- SnHfS$_3$ in Pnma: r²SCAN effective mass of electrons 0.69 m_0
- HfPt$_3$S$_8$ in C2/m: HSE06+D3 (remark: doubtful: differences from other cells or methods may come from unequal k-meshes, smearings or other settings) effective mass of electrons 0.44 m_0
- Sc$_2$S$_2$Se in Immm: rev-vdW-DF2 effective mass of electrons 0.46 m_0
- SbSeCl in R$\bar{3}$m, free-standing 2D crystal, 5 layers thick: r2SCAN+D4 effective mass of electrons 0.20 m_0
- Rb$_2$LiIrH$_6$ in P$\bar{3}$m1: LDA (remark: doubtful) effective mass of electrons 0.41 m_0
- ZrSnTe4 in Cmc21: MS-B86bl (remark: doubtful: the gap is so narrow that the bands may be inverted) effective mass of electrons 0.33 m_0
- In$_2$AlPSb$_2$ in I$\bar{4}$m2: r²SCAN effective mass of electrons 0.06 m_0
- Li$_3$TaNb$_2$Co$_3$Al$_3$ in Imm2: r2SCAN+rVV10 (remark: doubtful) effective mass of electrons 0.33 m_0
- LaPtI in P$\bar{3}$m1: LDA (VWN) effective mass of electrons 1.17 m_0
- Sc$_2$Te$_3$ in R$\bar{3}$c: r²SCAN (remark: doubtful) effective mass of electrons 0.75 m_0
- Pb$_6$Te$_3$Se$_2$S in Pmm2: GAM effective mass of electrons 0.20 m_0
- W$_2$S$_3$Te in P2/m, free-standing 2D crystal, 1 monolayer: rVV10 effective mass of electrons 0.46 m_0
- YAgSSe in R$\bar{3}$m: MS1 effective mass of electrons 0.35 m_0
- MgCd$_2$ZnSe$_4$ in P3m1: HISS effective mass of electrons 0.16 m_0
- Ca$_2$VO$_4$ in Pbam: r²SCAN (remark: doubtful) effective mass of electrons 4.51 m_0
- YNbO$_4$ in P2/c: r²SCAN effective mass of electrons 1.99 m_0
- Cd$_3$Zn$_2$TeSe$_4$ in Cm: r²SCAN effective mass of electrons 0.10 m_0
- HfSSe in C2/m: HISS effective mass of electrons 0.56 m_0
- GaAl2Te3 in C2/m: PBEsol+D3(BJ) (remark: doubtful) effective mass of electrons 0.30 m_0
- RbKSb2S4 in C2: r2SCAN+D3(BJ) effective mass of electrons 0.51 m_0
- Ge$_3$As$_2$P in C2/m: r2SCAN+rVV10 (remark: doubtful) effective mass of electrons 0.40 m_0
- Na$_2$MoCl$_2$F$_4$ in C2/m: PBEsol (remark: doubtful) effective mass of electrons 8.34 m_0
- Ba$_4$HfZrO$_8$ in Cmmm: r²SCAN (remark: doubtful) effective mass of electrons 0.55 m_0
- Bi$_2$PoSe$_2$ in R3m: HISS effective mass of electrons 0.13 m_0
- CsLiTeCl6 in P312: mBEEF effective mass of electrons 1.88 m_0
- K$_2$NaP in P6$_3$mc: PBEsol (remark: doubtful: the gap is so narrow that the bands may be inverted) effective mass of electrons 0.09 m_0
- IrBr$_3$ in C2/m: rVV10 effective mass of electrons 0.90 m_0
- PdSeO$_3$ in C2/m, free-standing 2D crystal, 1 monolayer: r2SCAN+rVV10 effective mass of electrons 0.81 m_0
- Mg$_2$MnI$_6$ in P$\bar{3}$1m: HSE06 effective mass of electrons 0.77 m_0
- HgZn$_2$SSe$_2$ in Cm: r²SCAN effective mass of electrons 0.10 m_0
- Ga$_8$Te$_5$S$_3$ in Pm: rev-vdW-DF2 effective mass of electrons 0.13 m_0
- Rb$_2$TeCl$_6$ in I4/m: PBEsol effective mass of electrons 0.60 m_0